DFT results

With rev-vdW-DF2//r²SCAN+rVV10, we obtain for the removal of one surface atom as Ni(g) on initially bare NiAl(110), after adsorbing 1.1 N per nm² (0.92 nm² cell) (remark: not checked against measurements; an upper bound) an E_removal (easiest site found, any ligands from the surface) of 5.54 eV.

Calculations on the removal of one surface atom as SiF3(g) on Si0.5Ge0.5(100)-(2×1) with one Cl per dimer atom, after substituting F for 6.5 Cl per nm² (1.23 nm² supercell) with HSE06//r²SCAN+rVV10 (remark: not checked against measurements; a rebuilt layer, which a real surface needn't reach; an upper bound; one random arrangement of the alloy) yield an E_removal (easiest site found, any ligands from the surface) of 2.84 eV.

Calculations on the removal of one surface atom as H2O(g) on hydroxylated (-111) surface of monoclinic HfO2 (2.3 μ1-OH and 2.3 bridging OH per nm²) with 0.8 HF per nm² adsorbed (1.31 nm² supercell) with HSE06//r²SCAN+rVV10 (remark: not checked against measurements; an upper bound) yield an E_removal (easiest site found, any ligands from the surface) of 1.18 eV.

With RPBE//r²SCAN+rVV10, we obtain for the removal of one surface atom as H2O(g) on hydroxylated α-cristobalite SiO2(101) with 4.9 single silanols per nm², after adsorption of 2.5 HCl per nm² (1.63 nm² supercell) (remark: not checked against measurements; an upper bound) an E_removal (easiest site found, any ligands from the surface) of 0.46 eV.

Calculations on the removal of one surface atom as H2O(g) on hydroxylated MgO(111) with 13.1 bridging OH/nm², plus 2.2 adsorbed HF/nm² (0.92 nm² supercell) with RPBE//r²SCAN+rVV10 (remark: not checked against measurements; a rebuilt layer, which a real surface needn't reach; an upper bound) yield an E_removal (easiest site found, any ligands from the surface) of 0.26 eV.

With rev-vdW-DF2//r²SCAN+rVV10, we obtain for the removal of one surface atom as CuI(g) on initially bare Cu(111), after adsorbing 6.1 I per nm² (0.66 nm² cell) (remark: not checked against measurements; an upper bound) an E_removal (easiest site found, any ligands from the surface) of 4.00 eV.

Calculations on the removal of one surface atom as SiF2(g) on H-terminated Si(110) (one H per top Si atom) with 9.6 H per nm² replaced by F (1.25 nm² supercell) with rev-vdW-DF2//r²SCAN+rVV10 (remark: not checked against measurements; an upper bound) yield an E_removal (easiest site found, any ligands from the surface) of 2.93 eV.

With r²SCAN+rVV10, we obtain for the removal of one surface atom as Ru(g) on initially bare RuAl(110), after adsorbing 8.0 O per nm² (1.00 nm² cell) (remark: not checked against measurements; a rebuilt layer, which a real surface needn't reach; an upper bound; r2SCAN+rVV10's magnetism here may be an artefact) an E_removal (easiest site found, any ligands from the surface) of 7.45 eV.

With rev-vdW-DF2//r²SCAN+rVV10, we obtain for the removal of one surface atom as MoF4(g) on initially unpassivated molybdenum (110) surface with fluorine adsorbed to an areal density of 21.5 atoms/nm² (0.84 nm² supercell) (remark: not checked against measurements; a rebuilt layer, which a real surface needn't reach; an upper bound) an E_removal (easiest site found, any ligands from the surface) of 2.14 eV.

Calculations on the removal of one surface atom as TiCl4(g) on initially bare anatase TiO2(101), after replacing 2.6 O per nm² by 2 Cl each (1.16 nm² cell) with HSE06//r²SCAN+rVV10 (remark: not checked against measurements; an upper bound) yield an E_removal (easiest site found, any ligands from the surface) of 4.74 eV.

With r²SCAN+rVV10, we obtain for the removal of one surface atom as GaF3(g) on reconstructed fluorinated β-Ga2O3(010) with terminal and bridging F after adsorption of 4.4 HF/nm² (1.37 nm² supercell) (remark: not checked against measurements; a rebuilt layer, which a real surface needn't reach; an upper bound) an E_removal (easiest site found, any ligands from the surface) of 3.16 eV.

Calculations on the removal of one surface atom as ZrBr4(g) on (-111) surface of monoclinic ZrO2, bare at first, after ligand exchange of 1.5 O per nm² at a ratio of 2 Br per O (1.33 nm² supercell) with r²SCAN+rVV10 (remark: not checked against measurements; an upper bound) yield an E_removal (easiest site found, any ligands from the surface) of 8.80 eV.